Calculated properties

PET-OMAD-S (machine-learned potential) gives In₂PAs in P-4m2 a volume of 26.8 Å³/atom.